InGa7P6Sb2 (Pm), Te substituting for Sb (next to 3 Ga and 1 In), 1 in 4; r2SCAN; lattice constant a: 8.135 Å; lattice constant b: 4.008 Å; lattice constant c: 11.95 Å; mean distance from the doped site to its 4 nearest neighbours: 2.716 Å; change in volume per atom: 0.470 %
cubic Cu5Ti (F-43m, no. 216); r2SCAN+rVV10; density of states within about 0.4 eV of the Fermi level: 0.557 states/eV per atom
ZrTi3NbN5 (R3m), neutral N vacancy (site 2 of 5), 40-atom cell; r2SCAN+D3(BJ)-ATM; density of states within about 0.4 eV of the Fermi level: 0.401 states/eV per atom
cubic CuMoZr2 (Fm-3m, no. 225), neutral v(Zr), 32 atoms per supercell; HSE06; density of states within about 0.4 eV of the Fermi level: 0.565 states/eV per atom
cubic Cu16AuAg3Hf4 (P-43m, no. 215); MACE-MPA-0 (machine-learned potential); transverse speed of sound in a polycrystal: 2.361 km/s; elastic Debye temperature: 325.2 K
Be8HfZr3 (Fmmm); PBEsol; bulk modulus: 126 GPa
monoclinic In2ZnCu2Se2S3 (Cm, no. 8); PBEsol; volume: 22 Å³ per atom
trigonal BiIn2Ni2 (P3m1, no. 156), neutral Ni(i), 30-atom simulation cell, with respect to the elemental phases; r2SCAN; defect formation energy: 0.8 eV
orthorhombic Al7P6As (Imm2, no. 44); r2SCAN+D3(BJ)-ATM; calculated widest gap near the Fermi level: 1.727 eV; calculated gap between filled and empty levels: 1.727 eV
monoclinic Cu4Ru2La3 (C2/m, no. 12), (010) surface, 4.2 Å thick; PBEsol; calculated band gap: 0.0 eV
rhombohedral CuCoO3 (R-3, no. 148); PBEsol+DMFT; largest lasting moment of a d shell in the paramagnet: 0.553 μB; largest instantaneous moment of a d shell: 1.476 μB
PdRh, (0001) slab, thickness ≈ 9 Å, indexed as {0001} in the underlying hexagonal cell, Ni substituted for the outermost Pd; LDA; work function: 4.7 eV